Calculated properties

Within r2SCAN meta-GGA, magnesium aluminate (MgAl2O4) (Fd-3m) (spinel, [110] tension, all other stress components relaxed) (remark: past the first instability in r2SCAN) is found to have a minimum eigenvalue of the acoustic tensor at 17.5% tensile strain of 22.1 GPa and a minimum eigenvalue of the acoustic tensor at 27.5% tensile strain of -81.3 GPa.
CuBe (Pm-3m) (tensile axis ∥ [110], all other σij = 0) was studied in r2SCAN meta-GGA (remark: past the first instability in r2SCAN), where its minimum eigenvalue of the acoustic tensor at 7.5% tensile strain equals 10.0 GPa, its minimum eigenvalue of the acoustic tensor at 12.5% tensile strain equals -19.0 GPa and its minimum eigenvalue of the acoustic tensor at 20% tensile strain equals -22.0 GPa.
Within GGA-PBEsol, trinickel aluminide (Ni3Al) (Pm-3m) (AuCu₃-type structure, shear strain on (111) in [11-2], with all other stresses allowed to relax) (remark: past the first instability in PBEsol) is found to have a minimum eigenvalue of the acoustic tensor at 14% shear strain of 14.2 GPa.
NbC (Fm-3m) (in tension along [100], other stresses relaxed) was studied in r2SCAN meta-GGA (remark: past the first instability in r2SCAN), where its minimum eigenvalue of the acoustic tensor at 7.5% tensile strain equals 138.6 GPa and its minimum eigenvalue of the acoustic tensor at 12.5% tensile strain equals 58.4 GPa.
tantalum carbide (TaC) (Fm-3m) (tensile axis ∥ [111], all other σij = 0) was studied in r2SCAN meta-GGA, where its minimum eigenvalue of the acoustic tensor at 10% tensile strain equals 133.8 GPa.
ruthenium (Ru) (Fm-3m) (uniaxial tension along [100] superimposed on a constant hydrostatic pressure of 8 GPa, other stress components relaxed, stress and strain relative to the hydrostatic state) was studied in r2SCAN meta-GGA, where its minimum eigenvalue of the acoustic tensor at 7.5% tensile strain equals 130.3 GPa.
indium arsenide (InAs) (F-43m) (compressive loading in the [111] direction, uniaxial stress state) was studied in r2SCAN meta-GGA, where its lowest elastic wave modulus when strained 12% in compression equals 12.6 GPa and its lowest elastic wave modulus when strained 18% in compression equals 7.6 GPa.
ruthenium monosilicide (RuSi) (Pm-3m) (uniaxial tension along [100] superimposed on a constant hydrostatic tensile stress of 2 GPa, other stress components relaxed, stress and strain relative to the hydrostatic state) was studied in r2SCAN meta-GGA (remark: past the first instability in r2SCAN), where its minimum eigenvalue of the acoustic tensor at 8.8% tensile strain equals 29.8 GPa.
Within r2SCAN meta-GGA, Ti2AlN (P63/mmc) (MAX-phase structure, in shear on (10-10) along [-12-10], other stresses relaxed) is found to have a minimum eigenvalue of the acoustic tensor at 24.5% shear strain of 2.6 GPa.
tungsten carbide (WC) (P-6m2) (WC-type, uniaxial compression along [10-10], other stress components relaxed) was studied in r2SCAN meta-GGA, where its lowest elastic wave modulus when strained 10% in compression equals 190.3 GPa and its lowest elastic wave modulus when strained 14% in compression equals 103.8 GPa.
beryllium (Be) (P63/mmc) (tensile axis ∥ [0001], all other σij = 0) was studied in r2SCAN meta-GGA, where its minimum eigenvalue of the acoustic tensor at 12.5% tensile strain equals 30.0 GPa.